DFT results

| crystal | symmetry | system | functional | result |
|---|---|---|---|---|
| CoPSe | Pca21 | (100) surface, 11.0 Å film | TM | calculated smallest direct gap 0.360 eV |
| Au5La4Ca | - | (110) slab, about 10 Å thick ({110} on the underlying cubic axes), with Li for the outermost Ca | PBEsol | mean distance to the nearest neighbour 2.967 Å; height between the outermost atoms 8.093 Å; distance from a replaced site to the nearest atom of the rest of the film 2.720 Å |